1. P-3m1 hexagonal La₂O₃ (0001) film, free-standing, 6 cation layers, indexed on a 3.9 × 3.9 × 6.1 Å cell, 2×2 cell, bare, doped with 1 Hf for La and 1 N for O per 53 Å² cell, dopants in the middle layers: r2SCAN on r2SCAN+rVV10 geometries (remark: not checked against measurements) solution energy (taking up monoclinic HfO2 and NH3 and giving off hexagonal La2O3 and H2O) 3.724 eV per Hf, magnitude of the change in the vacuum-level step ΔE_vac due to doping 0.31 eV